[DFT-r2SCAN] ZrRhCuSi₂ [I-4m2]: near-Fermi-level density of states (DOS, window half-width ≈ 0.4 eV) = 0.457 states/eV per atom